DFT results

Task: estimate the HSE06 on r2SCAN+rVV10 geometries result for the In2S3 analogue of monolayer α-In2Se3 (+1% in-plane biaxial strain, relaxed starting from a polar phase, metal coordination number 4 in the lower sublayer and 6 in the upper) (remark: not checked against measurements).
Answer: out-of-plane dipole moment per unit area P_2D (positive upward) -14.81 pC/m and V(top vacuum) − V(bottom vacuum) -1.673 V